Simulation summary

- c-silicon, N–C defect pair (N$_{i}$–C$_{Si}$), in its lowest form at each charge: HSE V$_{rel}$ (q = 0) -20.7 Å3, biaxial strain coefficient of the defect formation energy ((001) plane, tensile positive), lowest value over all orientations, charge state 0 65 meV/%, largest (most positive or least negative) strain derivative of the formation energy among defect orientations, (001) biaxial tension, q = 0 345 meV/%, rate of change of the formation energy with uniaxial-stress tensile strain along [110], q = 0, lowest value over orientations 14 meV/%, maximum ∂E$_{form}$/∂ε over orientations, uniaxial tension along [110] with lateral relaxation, charge state 0 227 meV/%
- InGaZnO$_{4}$ (IGZO) [No. 10], zinc–oxygen divacancy (V$_{Zn}$–V$_{O}$), with its cations ordered, in its lowest form at each charge: r²SCAN (remark: not checked against measurements) relaxation volume in charge state +2 with the Fermi level at the valence band maximum 2.9 Å3, trace of the relaxation volume tensor for q = +2, E$_{F}$ at the CBM 9.3 Å3, slope of defect formation energy vs. (001) biaxial tensile strain, charge state +2, Fermi level at VBM -29 meV/%, strain coefficient of the formation energy for uniaxial stress along [100], tension positive, charge state q = +2, E$_{F}$ = VBM -75 meV/%
- Au (gold) [No. 225], substitutional Rh impurity (Rh$_{Au}$): r²SCAN point-defect relaxation volume from a 216-site supercell calculation -4.3 Å3, shortest defect–Au distance 2.88 Å, QTAIM charge of the Rh defect atom 0.14 e
- 4H-silicon carbide, O–O defect pair (O$_{i}$–O$_{i}$), in its lowest form at each charge: HSE (remark: not checked against measurements) V$_{rel}$ (q = 0) 16.1 Å3, strain derivative of the formation energy in charge state 0 under tensile biaxial strain in the (001) plane -369 meV/%, rate of change of the formation energy with uniaxial-stress tensile strain along [100], q = 0, lowest value over orientations -171 meV/%, maximum ∂E$_{form}$/∂ε over orientations, uniaxial tension along [100] with lateral relaxation, charge state 0 -96 meV/%